Within Boltzmann transport with scattering in proportion to the density of states (r²SCAN's bands fitted to HSE06's, with spin-orbit coupling), tetragonal SrAg2GeS4 (I-42m) (temperature: 300, bands: hse06, doping: 19) is found to have a Seebeck coefficient α at 300 K for 10¹⁹ cm⁻³ electron doping with relaxation time τ ∝ 1/DOS of -94 uV/K and a p-type Seebeck coefficient S (10¹⁹ cm⁻³, 300 K, DOS-proportional scattering) of 168 uV/K.
Within Boltzmann transport with scattering in proportion to the density of states (r²SCAN's bands fitted to HSE06's, with spin-orbit coupling), rhombohedral BiSb3Te6 (R3m) (temperature: 300, bands: hse06, doping: 19) is found to have a Seebeck coefficient α at 300 K for 10¹⁹ cm⁻³ electron doping with relaxation time τ ∝ 1/DOS of -103 uV/K and a p-type Seebeck coefficient S (10¹⁹ cm⁻³, 300 K, DOS-proportional scattering) of 138 uV/K.
rhombohedral Ti8O13 (R-3) (temperature: 300, bands: hse06, doping: 19) was studied in Boltzmann transport with scattering in proportion to the density of states (r²SCAN's bands fitted to HSE06's, with spin-orbit coupling), where its Seebeck coefficient α at 300 K for 10¹⁹ cm⁻³ electron doping with relaxation time τ ∝ 1/DOS equals -328 uV/K and its p-type Seebeck coefficient S (10¹⁹ cm⁻³, 300 K, DOS-proportional scattering) equals 174 uV/K.
Within Boltzmann transport with scattering in proportion to the density of states (r²SCAN's bands fitted to HSE06's, with spin-orbit coupling), Cu2ZnSnS4 (Pmn21) (temperature: 300, bands: hse06, doping: 19) is found to have a Seebeck coefficient α at 300 K for 10¹⁹ cm⁻³ electron doping with relaxation time τ ∝ 1/DOS of -71 uV/K and a p-type Seebeck coefficient S (10¹⁹ cm⁻³, 300 K, DOS-proportional scattering) of 232 uV/K.
Within Boltzmann transport with scattering in proportion to the density of states (r²SCAN's bands fitted to HSE06's, with spin-orbit coupling), Cu2ZnSiS4 (Pmn21) (temperature: 300, bands: hse06, doping: 19) is found to have a Seebeck coefficient α at 300 K for 10¹⁹ cm⁻³ electron doping with relaxation time τ ∝ 1/DOS of -102 uV/K and a p-type Seebeck coefficient S (10¹⁹ cm⁻³, 300 K, DOS-proportional scattering) of 253 uV/K.